Computed values

1. PbS (P63mc), -2% biaxial strain in the (0001) plane: r2SCAN-L effective mass of electrons 0.21 m₀ [expt.: unstrained PbS (Fm-3m): electron mass = 0.1 m_e]
2. tetragonal KRb3Li4Te4 (I4mm): WC effective mass of electrons 0.23 m₀
3. tetragonal Cs2K3AuO2Te (P-4m2), in the K3Rb2AuO2Te lattice: TM effective mass of electrons 1.16 m₀
4. orthorhombic In4AlP3Sb2 (Imm2): DFT (r2SCAN) effective mass of electrons 0.06 m₀
5. beta-SnSe, (001)-plane biaxial strain: +1.5%: DFT (r2SCAN) effective mass of electrons 0.20 m₀
6. InBiSe2 (R3m), +1% uniaxial strain along [1-100]: TASK effective mass of electrons 0.27 m₀
7. monoclinic BaCF (C2/m), shear strain of +1.5% between the [100] and [010] directions: DFT (r2SCAN) (remark: doubtful) effective mass of electrons 0.89 m₀
8. tetragonal Cd4SSe2Te (P-4m2), ε_[001] = +1%, uniaxial: DFT (r2SCAN) effective mass of electrons 0.10 m₀
9. Pb4GeSe5 (I4): GLLB-SC effective mass of electrons 0.26 m₀
10. tetragonal SbH4Br (P4/nmm): rev-vdW-DF2 effective mass of electrons 0.46 m₀
11. MgInGaTe4 (I-4): DFT-PBEsol (remark: doubtful) effective mass of electrons 0.12 m₀
12. rhombohedral CdAl4P4Te (R3m): DFT (r2SCAN) effective mass of electrons 0.35 m₀